r²SCAN gives HfMo$_{15}$C$_{8}$ (P1) a net magnetic moment μ of 0.0 μB per atom.
r²SCAN gives the (001) surface of TlNbO3 (P1) a surface energy of 0.7 J/m2.
HSE06 with spin-orbit coupling where it matters, over all directions predicts that ordered Mg$_{0.8}$Zn$_{0.2}$O (Immm) has an average electron effective mass of 0.36 m₀.
r2SCAN+U gives SrNd$_{2}$Co$_{2}$Si$_{3}$O$_{12}$ (I4$_{1}$/acd) a density of 5.39 g/cm^3 and an E$_{compound}$ − E$_{competing}$ phases of 28 meV per atom.
r²SCAN predicts that Co2TaGe (I4/mmm) has a density of 11.94 g/cm^3, an E$_{compound}$ − E$_{competing}$ phases of 182 meV per atom, an atomization energy per atom of 5.47 eV atom⁻¹ and an electronic density of states at the Fermi level N(E$_{F}$) of 0.46 per eV per atom.
r²SCAN gives HfO$_{2}$ (P4$_{2}$/nmc) a bulk modulus of 201 GPa. Experimentally, HfO2 (PbCl2 type, Pnma) has a bulk modulus of 340 GPa.
r²SCAN gives Sc4Hf2C5 (C2/m) a formation energy from the elements of -0.7 eV atom⁻¹.
r2SCAN+rVV10 predicts that a (10$\bar{1}$1)-oriented surface of Li$_{3}$Sr$_{2}$Bi (R$\bar{3}$m) has a surface energy of 0.6 J/m2.
r2SCAN+rVV10 gives Ra$_{5}$Sb$_{4}$Te$_{3}$ (C2/m) a formation energy from the elements of -1.3 eV atom⁻¹.
r²SCAN gives a (1 0 1)-oriented surface of Pd$_{2}$AuIn (P4/mmm) a work function of 4.5 eV.
r2SCAN+rVV10 predicts that Pd$_{8}$GeTe (P$\bar{4}$) has a formation energy from the elements of -0.2 eV atom⁻¹.
GGA-PBEsol gives LaYSeS (R3m) a shear modulus G of 45 GPa and a Young's modulus E of 116 GPa.